DFT results

Task: estimate the HSE06 result for technetium at the titanium position in tetragonal O<sub>3</sub>SrTi (+2 charge state, S = 1/2, symmetry close to C1) (remark: some of the distortion may be the host's own).
Answer: combined contribution of all oxygen atoms to the net spin magnetisation 0.27 electrons, combined contribution of all strontium atoms to the net spin magnetisation 0.00 electrons, combined contribution of all technetium atoms to the net spin magnetisation 0.71 electrons and combined contribution of all titanium atoms to the net spin magnetisation 0.02 electrons

Task: estimate the HSE06 result for Sc on Y's site in cubic Y2O3 (Ia-3) (charge +1, spin 1/2, on the Y site with 6 O at a mean 2.28 Å, about C1 symmetry).
Answer: combined contribution of all oxygen atoms to the net spin magnetisation 1.03 electrons, combined contribution of all scandium atoms to the net spin magnetisation -0.01 electrons and combined contribution of all yttrium atoms to the net spin magnetisation -0.02 electrons

Q: What does HSE06 give for rhodium at the zirconium position in baddeleyite (O<sub>2</sub>Zr) (+1 charge state, S = 1, near-C1 symmetry)?
A: The combined contribution of all oxygen atoms to the net spin magnetisation is 0.86 electrons, the combined contribution of all rhodium atoms to the net spin magnetisation is 1.14 electrons and the combined contribution of all zirconium atoms to the net spin magnetisation is 0.00 electrons.

Task: estimate the HSE06 result for Re on Si's site in α-quartz SiO2 (P3221) (charge +1, spin 1, about C2 symmetry).
Answer: combined contribution of all oxygen atoms to the net spin magnetisation 0.61 electrons, combined contribution of all rhenium atoms to the net spin magnetisation 1.36 electrons and combined contribution of all silicon atoms to the net spin magnetisation 0.03 electrons

Task: estimate the r2SCAN on HSE06 geometries result for the zinc-antimony pair (Zn<sub>Sn</sub>–Sb<sub>Sn</sub>) in rutile O<sub>2</sub>Sn (+1 charge state, S = 1, near-C1 symmetry).
Answer: combined contribution of all oxygen atoms to the net spin magnetisation 2.03 electrons, combined contribution of all antimony atoms to the net spin magnetisation 0.00 electrons, combined contribution of all tin atoms to the net spin magnetisation -0.04 electrons and combined contribution of all zinc atoms to the net spin magnetisation 0.01 electrons

Task: estimate the PBEsol on HSE06 geometries result for osmium at the titanium position in rutile O<sub>2</sub>Ti (Q = +2, S = 1, pseudo-C2h symmetry).
Answer: combined contribution of all oxygen atoms to the net spin magnetisation 0.69 electrons, combined contribution of all osmium atoms to the net spin magnetisation 1.13 electrons and combined contribution of all titanium atoms to the net spin magnetisation 0.18 electrons